Calculated properties

compound & symmetry & method & cell length a [Å] & b-axis length [Å] & unit cell dimension c [Å] \\
\hline
Al$_{3}$RhSc$_{2}$YSi$_{2}$ & #38 & r²SCAN & 4.126 & 11.66 & 6.637 \\